Simulation summary

1. Ca3(BH4)3(BO3) (Cmc21): DFT-r2SCAN conduction-band effective mass 0.96 m_0